DFT results

1. bare Ir(111), surface Ir atom (bonded to 9 Ir, and to Cl of the adsorbate; level with the adsorbate-free surface's top heavy atom; one of 4 alike) beside reacted Si2Cl6 (split into Cl2Si (on Ir), Cl3Si (on Ir) and Cl (on Ir)), coverage 0.98 per nm²: r2SCAN on r2SCAN+rVV10 geometries (remark: other products may be lower) Bader atomic charge q(Ir) in the electronic ground state 0.06 e, Bader charge of Ir with the core hole (hole charge included) -0.10 e, spread of initial-state Ir 4f7/2 binding-energy shifts over like sites (maximum minus minimum) 0.14 eV